Computed values

Calculations on the reaction H* + H* → H2(g) (recombinative desorption) at the two atoms of one dimer (Si-H and Si-H) on H-terminated Si(001)-(2×1) under +1.5% in-plane strain (surface cell area 2.44 nm²) with transition-state theory on r2SCAN+rVV10 (remark: this method missed its lab check on barriers) yield a lg(k/s⁻¹) at 400 °C of -6.2, a lg(k/s⁻¹) at 600 °C of -1.7, a lg(k/s⁻¹) at 800 °C of 1.2 and a lg(k/s⁻¹) at 1000 °C of 3.1.
With transition-state theory on RPBE//r2SCAN+rVV10, we obtain for the reaction Cl* + H* → HCl(g) (recombinative desorption) at two bonded surface atoms (Si-Cl and Ge-H) on otherwise H-covered Si(110) (1.25 nm² cell) (remark: r2SCAN+rVV10 missed its lab check on barriers; the products lie above the transition state) a lg(k/s⁻¹) at 400 °C of -2.4, a lg(k/s⁻¹) at 600 °C of 1.3, a lg(k/s⁻¹) at 800 °C of 3.6 and a lg(k/s⁻¹) at 1000 °C of 5.1.
Calculations on the reaction O-SiMe3* + NH3 → O-H* + SiMe3(NH2) (inhibitor's displacement; following O-H* + SiMe3(NMe2) → O-SiMe3* + HNMe2; the grafted Si is bonded to one O of the surface) on hydroxylated (101) surface of α-cristobalite SiO2, 4.9 OH nm⁻², all single silanols (surface cell area 1.63 nm²) with transition-state theory on RPBE//r2SCAN+rVV10 (remark: not checked against measurements; a higher saddle may lie on the way) yield a log10 of the rate coefficient in s⁻¹ for crossing the barrier out of the adsorbed state at 300 °C of -5.0 and a log10 of the rate coefficient in s⁻¹ for crossing the barrier out of the adsorbed state at 400 °C of -2.6.
With transition-state theory on HSE06-D3(BJ)//r2SCAN+rVV10 with a ωB97M-V cluster correction, we obtain for the etch step (*N)2(*NH)SiH + HF(g) + H2O(g) → (*N)2SiHF···*NH2 + H2O(g) (HF adding across the Si-N back bond (to *NH), with H2O as the proton's relay) on β-Si3N4(0001) surface with 6.0 NH2 groups and 6.0 NH groups per nm² (1.50 nm² supercell) (remark: r2SCAN+rVV10 missed its lab check on barriers; the products lie above the transition state) a common logarithm of the rate coefficient in s⁻¹ for crossing the barrier from the adsorbed state at 25 °C of -3.0, a common logarithm of the rate coefficient in s⁻¹ for crossing the barrier from the adsorbed state at 250 °C of 3.4 and a common logarithm of the rate coefficient in s⁻¹ for crossing the barrier from the adsorbed state at 600 °C of 6.8.
With transition-state theory on rev-vdW-DF2//r2SCAN+rVV10, we obtain for the reaction Cl* + SiMe3* → SiMe3Cl (ligand's removal by a reducing agent's fragment; following SiMe3Cl → SiMe3* + Cl*; the grafted Si is bonded to three Ru of the surface) on adsorbate-free Ru(0001) (surface cell area 1.01 nm²) (remark: not checked against measurements; a higher saddle may lie on the way; a lower path may exist; the products lie above the transition state) a lg(k/s⁻¹) at 100 °C of -10.8, a lg(k/s⁻¹) at 200 °C of -5.4, a lg(k/s⁻¹) at 300 °C of -1.9 and a lg(k/s⁻¹) at 400 °C of 0.5.
Calculations on the ligand transfer F* + HCl → Cl* + HF, which hands Cl to a top Hf atom (originally bonded to 5 F and 1 O) on amorphous HfO2 with 6.7 F per nm² (1.19 nm² cell) with transition-state theory on rev-vdW-DF2//r2SCAN+rVV10 (remark: r2SCAN+rVV10 missed its lab check on barriers; a lower path may exist; a more strongly bound state lies off this path; one patch of a glass that a learned potential made; the barrier may be largely the molecule's release from another site; the products lie above the transition state; the surface is metastable, as it has a lower form) yield a log10 of the unimolecular rate constant in s⁻¹ at 150 °C, adsorbed state to transition state of 5.9, a log10 of the unimolecular rate constant in s⁻¹ at 250 °C, adsorbed state to transition state of 7.3 and a log10 of the unimolecular rate constant in s⁻¹ at 350 °C, adsorbed state to transition state of 8.2.